DFT results

| formula | symmetry | theory | volume [Å³/atom] |
|---|---|---|---|
| PrMg2Rh | Cmcm | r2SCAN meta-GGA | 22.6 |
| Ba5OS4 | R-3m, rhombohedral | HSE06 hybrid DFT | 30.2 |